Calculated properties

Formula & Case & Functional & Remark & Result \\
\hline
reaction CHCHCCH* + O* → CHCCHC* + OH* on the Ru(10$\bar{1}$1) surface & - & optB88-vdW//rev-vdW-DF2 & not checked against measurements & reaction energy E$_{rxn}$, non-interacting separate adsorbates 0.34 eV \\
isolated neutral Cl–Sc atom pair & ΔE = E$_{pair}$ − ΣE_atom, lowest electronic state identified & scalar-relativistic LDA & not checked against measurements & E$_{int}$ at R = 1.6 Å 1.142 eV; E$_{int}$ at R = 1.8 Å -3.438 eV; E$_{int}$ at R = 2 Å -5.162 eV \\
isolated neutral Si–Pt atom pair & lowest unrestricted SCF solution located & scalar-relativistic r2SCAN & - & twice the total spin projection (2S_z) at 2 Å 0.00 \\
amorphous Si$_{3}$N$_{4}$ with 4.3×10¹⁴ cm⁻² NH$_{2}$ and 4.3×10¹⁴ cm⁻² NH & Si3H8 adsorbed, 1.16 nm² slab cell, gas phase at 10 Pa & transition-state theory on HSE06-D3(BJ)//r2SCAN+rVV10 & not checked against measurements; one patch of a glass that a learned potential made; the slab has a lower form & log10(θ) at adsorption-desorption equilibrium for the intact molecule, 250 °C, reactions ignored -6.1 \\
amorphous InGaZnO_x (In/Ga/Zn molar ratio 1/2/1) & Zn atom (bonded to 4 O; to 5 O without the defect; 3.36 Å from the defect) at interstitial H (charge -1; as H on metal; nearest metals Ga at 1.6 Å, Ga at 2.4 Å, Ga at 2.7 Å, Ga at 2.8 Å and Zn at 3.4 Å) & LAK on r2SCAN geometries & such values missed their lab check; a learned potential made the glass; usually not the lowest form at this charge & ⁶⁷Zn quadrupole coupling C_Q (eQV_zz/h) -27.9 MHz \\
reaction SeO$_{2}$(OH)$_{2}$(g) + e⁻ → SeO(OH)$_{2}$⁺(g) + O⁻(g) + e⁻ & - & r2SCAN-D4//ωB97X-D3(BJ) & not checked against measurements & reaction threshold energy from thermochemistry at 0 K 11.51 eV \\
a-InGaZnO$_{4}$ obtained at a quenching rate of 270 K ps⁻¹ & O atom (neighbours Ga at 1.95 Å (which has 4 O), Ga at 1.99 Å (5 O), Zn at 2.01 Å (4 O), In at 2.23 Å (5 O)), pristine structure from quench run 4 & HSE06 ΔSCF on r2SCAN geometries & not checked against measurements; a learned potential made the glass & O 1s core-level binding energy shift relative to the O average in the defect-free film 0.19 eV \\
α-cristobalite SiO2(101) with 4.9 single silanols per nm² & etch step (*NH)2(*O)SiF + H2O(g) → (*NH)2SiF(OH) + *OH (H2O breaking the Si-O back bond; NH in place of two of the site's O neighbours), 1.63 nm² cell & r2SCAN+rVV10 & charges from the smooth valence density & transition-state Bader charge q of the reacting silicon atom 3.18 e; transition-state Bader charge q of the reacting hydrogen atom 0.66 e \\
bare Si(100), with buckled dimers (p(2×2)) & band of the antisymmetric C-H stretch of CH3 bonded to N (mixed with the antisymmetric C-H stretch of CH3 bonded to C; the higher in wavenumber of 2 such; 6 modes per cell) at the reacting site after the step Hf(NEtMe)4 → Hf(NEtMe)3* + NEtMe*, 1.2 nm² cell & GGA-PBEsol & the product may have lower forms & ω$_{harm}$ (intensity-weighted mean) 2981 cm⁻¹ \\
hexagonal wurtzite Al$_{0.67}$Sc$_{0.33}$N having Mg on 6.25% of its cation sites and compensating vacancies on 2.08% of its N sites & fully relaxed, single Al$_{29}$Sc$_{16}$Mg$_{3}$N$_{47}$ SQS & DFT-LDA & - & open-circuit longitudinal sound velocity along the c axis 8.24 km s⁻¹ \\
isolated neutral K–Xe atom pair & lowest-energy electronic solution found, head-on encounter, energy as E$_{CM}$ & scalar-relativistic r2SCAN & not checked against measurements & turning-point distance for a collision energy of 1000 eV 0.606 angstrom; turning-point distance for a collision energy of 3000 eV 0.4129 angstrom \\
Ni vacancy on Si-terminated fluorite NiSi2(111) & ideal surface with the energetically preferred termination & r2SCAN + transition-state theory with r2SCAN vibrations & this method missed its lab check on pure metals' adatoms; a lower path may exist; a lower form of the defect may exist; this ideal face wouldn't be stable in equilibrium & log10 of the defect diffusivity in cm²/s at 300 °C -18.0 \\